At the GGA-PBE level, BaSrCuWO6 (space group I-4, #82) shows a mass per unit volume of 7.027 g/cc, an avg. NN distance rNN of 2.105 Å, a lattice parameter along the a axis of 5.499 Å, a lattice constant c of 8.881 Å, an average bond length from Sr to its 8 closest atoms of 2.732 Å and an average bond length from Ba to its 8 closest atoms of 2.789 Å. According to HSEsol, a neutral missing Si atom (v_Si) (site 10 of 13) in GeSi13 (space group R3m, #160) (42-atom supercell) (remark: doubtful) has a calculated energy gap between occupied and unoccupied states of 0.000 eV, a total spin moment per cell of 0.500 μB and a maximum spin magnetic moment on a single atom of 0.109 μB. According to GGA-PBEsol, MgSnN2 (space group P3m1) has a lattice parameter along the a axis of 3.420 Å, a lattice constant c of 5.545 Å, a mass per unit volume of 5.055 g/cc, an avg. NN distance rNN of 2.046 Å and a mean nearest-neighbor distance dNN(Sn) of 1.994 Å. According to GGA-PBEsol, the CoCu (11-20) surface (space group P-6m2, #187) (slab thickness = 3.7 Å) has a net magnetization of 0.90 μB per atom. According to PBE+D3(BJ), Cd3ZnTe4 (space group P-43m) has a calculated energy band gap of 0.71 eV. At the SevenNet-0 (machine-learned potential) level, TiCoNiSi6 (space group I4mm, #107) shows a GH of 39.26 GPa, an E_VRH of 108.6 GPa, an elastic stiffness coefficient c11 of 185.6 GPa, an elastic stiffness coefficient c12 of 127.5 GPa, an elastic stiffness coefficient c13 of 136.3 GPa and an elastic stiffness coefficient c33 of 236.8 GPa. At the GGA-PBE level, a (110) film of Al (about 7 Å thick, with In for the outermost Al) shows an electronic density of states near the Fermi level (within about 0.2 eV) of 0.503 states/eV per atom. At the revPBE level, Si on the Al site (Si_Al) (4-fold site) in LaAuAl3 (space group I4mm, #107) (on 1 of 15 sublattice sites) shows an electronic density of states near the Fermi level (within about 0.4 eV) of 0.269 states/eV per atom.